Calculated properties

crystal  case  functional  remark  Cl-H bond length in the transition state (breaking bond) [Å]  imaginary frequency of the transition state (magnitude, rigid slab) [cm^-1]  net Bader charge on the adsorbate in the activated complex [e]  ZPE correction to E_a,fwd [eV]
decomposition of HCl* to Cl* and H* on the (100) surface of RuAl, Al-terminated and precovered with 5.6 Cl per nm²  1.07 nm² of surface per periodic cell  rev-vdW-DF2  the search may have missed a lower arrangement of the layer  1.42  331  -0.24  -0.06